Calculated properties

Within r²SCAN, the (010) surface of GeSi5 [P21/m] (5.8 Å film, hydrogen-capped) is found to have an electron affinity of 3.22 eV. A neutral Ge vacancy in Cu2ZnGeS2Se2 [Fmm2] (32-atom cell, from the pure elements) was studied in LDA (remark: doubtful: it includes the strain energy of another functional's geometry), where its formation energy equals 2.88 eV. Sc2CoGa [No. 225] was studied in SOGGA (remark: not the ground state; doubtful: it includes the strain energy of another functional's geometry), where its formation energy equals -0.46 eV per atom. Within vdW-DF-C09, the ZrTaCSn(10-10) surface [No. 164] (11.4 Å film) is found to have a density of states within about 0.2 eV of the Fermi level of 0.639 states/eV per atom. Within MACE-MPA-0 (machine-learned potential), Ta6PdPt [Pm-3] is found to have a formation energy of -0.31 eV per atom. Substitutional Sb on the Se site (Sb_Se) (next to 4 La and 1 Se) in LaSe2 [No. 12] (1 in 16) was studied in PET-OMat-S (machine-learned potential) (remark: doubtful: the cells may differ in a second way, such as a distortion that only some of them made, so their differences needn't come from the stated change), where its substitution energy equals 1.99 eV. Within GGA-PBEsol, Cu2HgSnS2Te2 [No. 5] (remark: doubtful: the average over energy may be far from the value at the Fermi level itself, and can even change the other way) is found to have a density of states within about 0.4 eV of the Fermi level of 0.142 states/eV per atom. Within PBEsol+SOC, the tetragonal U3Si(101) surface (7.3 Å film) is found to have a work function of 3.52 eV.